DFT results

formula & symmetry & case & method & remark & result \\
\hline
quartz-type GeO2 & - & P-on-Ge substitution (P_Ge), charge +1, atom: O with 1 P at 1.55 Å and 1 Ge at 1.80 Å, 1.5 Å from the defect & HSE06 ΔSCF on r2SCAN geometries & such values missed their lab check & E_B(O 1s) − E_B(O 1s, perfect crystal) 2.07 eV \\
clean anatase TiO2(101) surface & - & ordered monolayer of the amine C6H7N (R-NH2 → RNH2*, R = phenyl), surface density 2.58 molecules per nm², 1 in each cell & optB88-vdW on rev-vdW-DF2 geometries & not checked against measurements & per-molecule reaction energy ΔE_r (from the uncoated surface and gaseous reactant, ΔE_r < 0 favorable) -1.61 eV \\
diamond cubic Si & Fd-3m & Ga on Si's site next to interstitial Mn, in its lowest form at each charge & DFT-HSE06 & - & relaxation volume in charge state 0 9.7 Å³; lowest (most negative or least positive) strain derivative of the formation energy among defect orientations, (001) biaxial tension, q = 0 -81 meV/%; maximum dE_f/dε over defect orientations for biaxial tensile strain in the (001) plane, charge state 0 -71 meV/%; strain sensitivity of the defect formation energy under [110] uniaxial tensile stress, signed minimum over orientations (q = 0) -40 meV/%; dE_f/dε for uniaxial stress ∥ [110] (ε > 0 in tension, q = 0, max. over orientations) -27 meV/% \\
rutile-structured TiO2 & - & epitaxial (001) film, 50% of the misfit to RhO2 accommodated elastically, space group P42/mnm, undistorted rutile axes with a ≤ b & DFT (LDA) & the same calculation in PBEsol on the r2SCAN+rVV10 structure missed its lab check & electronic dielectric constant along a 7.58; ε_∞ (E ∥ b) 7.58; electronic (ion-clamped) permittivity along c 8.78 \\
electron-induced heterolytic cleavage InHCl2 → InHCl⁺ + Cl⁻ in the gas phase & - & - & CCSD(T)//ωB97X-D3(BJ) & not checked against measurements & thermochemical onset at 0 K 7.79 eV \\
one Ta atom on free-standing monolayer 1T-TiS2 with two S vacancies, one in each face and as close as they can be & - & - & RPBE on r2SCAN+rVV10 geometries & the same calculation in r2SCAN+rVV10 missed its lab check; includes a lasting relaxation of the sheet; the empty opening is metastable & energy at the penetration transition state, referenced to the free atom -4.39 eV; energy relative to an adatom on the pristine sheet at the transition state for passing through 1.55 eV \\
gas-phase reaction cyclo[C(CH3)(SiH3)CHCHCHCH] → cyclo[CH(CH3)CHCHCHCH] + SiH2 & - & - & r2SCAN+rVV10//ωB97M-V & the same calculation in ωB97M-V missed its lab check on main-group barriers; the saddle lies below the separated products & single-step activation enthalpy at 298 K 256.4 kJ mol⁻¹ \\
amorphous HfO2 with 6.7 OH per nm² & - & Hf atom (in Cl3Hf; bonded to 3 Cl, and to 2 O of the surface) of the adsorbed product of the step O-H* + HfCl4 → O-HfCl3* + HCl, coverage 0.84 per nm² & HSE06 ΔSCF on r2SCAN+rVV10 geometries & its lab check passed, but had no case like this; one small patch, and a learned potential made the glass; the product may have lower forms; less sure for a transition metal in a compound & Hf 4f7/2 CLS relative to the substrate component 0.72 eV \\
amorphous In-Zn mixed oxide with a molar In-to-Zn ratio of 1:3 & - & O atom (neighbours Zn at 1.97 Å (which has 4 O), Zn at 2.01 Å (4 O), Zn at 2.01 Å (4 O), Zn at 2.07 Å (4 O); 2.76 Å from the defect) at interstitial H (charge -1; as H on metal; nearest metals Zn at 1.6 Å, Zn at 1.9 Å, In at 2.7 Å, Zn at 2.9 Å and Zn at 2.9 Å) & LAK ΔSCF on r2SCAN geometries & not checked against measurements; a learned potential made the glass; usually not the lowest form at this charge; includes a lasting rearrangement of the glass; without the cell's charged background, about 0.2 eV higher per unit of positive charge & O 1s core-level binding energy shift relative to the O average in the defect-free film -0.49 eV \\
wurtzite Al0.67Sc0.33N with Ga on 16.7% of the cation sites & - & (0001) film at -1% biaxial strain, one quasi-random Al24Sc16Ga8N48 cell, lowest unconstrained path found for polarization reversal in 48 formula units & DFT-r2SCAN & not checked against measurements & polarization reversal barrier 69.8 meV per formula unit \\
thermal Rh ALD recipe on Rh(111) with Rh(HFAC)(CO)2 dosed first and Zn(C2H5)2 second & - & doses: 10 Pa for 2 s then 100 Pa for 10 s, with 5 s purges, hfac: hexafluoroacetylacetonate & a mean-field microkinetic model on RPBE//rev-vdW-DF2 (worse than guessing on published processes) & this model missed its lab check; the model has no sink for the precursor's carbon, so any that stays limits growth; saturation is unsure, as dense layers rebuild the surface; no growth of Rh, with solid C favoured; that may be false, as this functional puts deposition too far uphill & net GPC (Rh, 100 °C) 0.00 atoms/nm²; net GPC (Rh, 200 °C) 0.00 atoms/nm²; net GPC (Rh, 300 °C) 0.00 atoms/nm²; net GPC (Rh, 400 °C) 0.00 atoms/nm² \\
polar Pca2₁ ZrO2 containing Ca on 3.12% of cation sites together with compensating O-site vacancies on 1.56% of O sites & - & (001) layer under equibiaxial strain of -2%, one Zr31CaO63 special quasi-random cell, domain-wall-free polarization reversal through the tetragonal phase & r2SCAN+rVV10 & - & average volume per cation in the transition-state structure 33.14 Å³; calculated band gap E_g (at the transition state) 4.21 eV \\
amorphous HfSiO4 & - & reaction Si-O + H2O → Si-OH + H-O of one molecule with one Si-O bond, at one 1.65 Å bond picked for a low transition state, with the attacked Si bonded to 4 O, and the leaving O to 1 Si and 2 Hf at angles of 102° and 127° to the bond & PBE0-D3(BJ) on r2SCAN+rVV10 geometries & not checked against measurements; a learned potential made the glass; other bonds change too; the search is unsure in glasses with a metal & encounter complex energy relative to the infinitely separated molecule and glass -0.53 eV \\
formation of CH3Si(CH3)2SiH3 from SiH(CH3)3 and SiH2 via gas-phase insertion & - & - & ωB97X-D3(BJ) & - & molar reaction entropy Δ_rS at T = 298 K and p = 1 bar -148.0 J/(mol K); ΔZPE of reaction 13.4 kJ mol⁻¹ \\
isolated system of one neutral fluorine atom and one neutral zinc atom & - & CM-frame energies, classical scattering off the repulsive wall of the lowest electronic state found & scalar-relativistic PBE0 & not checked against measurements & momentum-transport cross section for collisions at 100 eV 2.44 Å²; momentum-transport cross section for collisions at 300 eV 1.40 Å²; momentum-transport cross section for collisions at 1000 eV 0.665 Å²; momentum-transport cross section for collisions at 3000 eV 0.306 Å² \\
H-covered Ge(001)-2×1, with its top layer of Si & - & cell's unreacted Si-H bonds (14, held in place) around the step H* + H* → H2(g) (with both atoms from the first of two neighbouring top atoms that aren't dimerised (SiH-H and SiH-H); each site atom also has an outer H), 2.6 nm² cell & PBEsol Born charges & not checked against measurements; the product may have lower forms; rough, from few k-points & post-reaction IR intensity summed over their stretching modes, with the field perpendicular to the surface 210 km/mol \\
C2H6* -> C2H5* + H* on γ-TiAl(110) with Al termination & - & - & r2SCAN+rVV10//rev-vdW-DF2 & the same calculation in rev-vdW-DF2 missed its lab check; the slab's lower magnetic state isn't used & barrier height from the adsorbed reactant to the transition state 1.48 eV; energy of the activated complex relative to the reactant in the gas phase 1.30 eV \\
reaction SiF(NH2)3 + H2O → NH3 + SiF(OH)(NH2)2 in aqueous solution & - & purely implicit solvation in pure water, undissociated molecules at 1 M & PBE0-D3(BJ)/SMD//B3LYP-D4 & checked against only a few measurements & free-energy change ΔG from reactants to products at 25 °C -45.3 kJ mol⁻¹ \\
Σ7 (111) twist grain boundary in fcc Au & - & - & RPBE & not checked against measurements & W_sep (work of separation) 0.93 J/m^2 \\
gas-phase ion-pair formation e⁻ + TiCl(OMe) → Ti(OMe)⁺ + Cl⁻ + e⁻ & - & - & r2SCAN-D4//ωB97X-D3(BJ) & not checked against measurements & thermochemical onset at 0 K 7.77 eV \\
α-quartz SiO2 & - & N–Cu complex (N_O–Cu_i), charge -1, spin 1/2, about C1 symmetry, nucleus: Si with 4 O at 1.65 to 1.74 Å and 1 Cu at 2.31 Å, 2.31 Å from the atom with the most spin & DFT-HSE06 & this charge is never the stable one; the isotropic part lacks core polarization & ²⁹Si A-tensor principal component of least magnitude -360 MHz; intermediate-magnitude principal value of the ²⁹Si hyperfine tensor -366 MHz; largest-magnitude principal value of the ²⁹Si hyperfine tensor -438 MHz \\
clean, dimerized Si0.5Ge0.5(100) with p(2x2) dimer buckling & - & O atom (bonded to C, and to Si of the surface) of intact adsorbed hexafluoroacetylacetone (enol), at a coverage of 0.82/nm² & r2SCAN ΔSCF on r2SCAN+rVV10 geometries & not checked against measurements; one random arrangement of the alloy & core-level O 1s binding-energy shift (relative to O bonded to C in gaseous Hhfac) -1.55 eV; initial-state part of the O 1s shift (relative to O bonded to C in gaseous Hhfac) 0.18 eV; final-state (screening) part of the O 1s shift (relative to O bonded to C in gaseous Hhfac) -1.73 eV \\
HfZrO4 & No. 7 & hafnium–oxygen divacancy (V_Hf–V_O), polar orthorhombic phase, Hf and Zr in alternate (001) planes, charge -3, spin 1/2, on the O site with 2 Hf and 1 Zr at a mean 2.11 Å, about C1 symmetry, nucleus: O with 2 Hf at 2.10 to 2.32 Å and 2 Zr at 2.14 to 2.25 Å, 2.25 Å from the atom with the most spin & PBEsol on HSE06 geometries & - & ¹⁷O isotropic hyperfine coupling constant -13.0 MHz; anisotropic ¹⁷O hyperfine coupling constant b (A∥ = a + 2b) -4.23 MHz; quadrupolar coupling constant χ of oxygen-17 -1.17 MHz; spin-up minus spin-down electron count in the atom's Voronoi cell 0.072 electrons \\
gaseous CoCp(CNMe)⁻ & - & doublet, anion of: (cyclopentadienyl)(methyl isocyanide)cobalt & ωB97X-D3(BJ) & - & distance from the Co centre to the nearest ligand C atom 1.775 Å; maximum centre-to-ligand Co–C distance 2.387 Å; angle between the Co–C bond and the Co–Cp centroid vector 160 ° \\